Simulation summary

1. bare Ta(110), surface Ta atom (bonded to H and 10 Ta, and to C of the adsorbate; 0.1 Å above the adsorbate-free surface's top heavy atom; one of 4 alike) beside reacted Pt(MeCp)Me3 (split into C8H13Pt (on Ta) and CH3 (on Ta)), coverage 0.81 per nm²: r²SCAN+rVV10 (remark: other products may be lower) bond length Ta-H 2.10 Å, shortest bond length Ta-Ta 2.79 Å, longest bond length Ta-Ta 3.35 Å, bond length Ta-C (to the adsorbate) 2.44 Å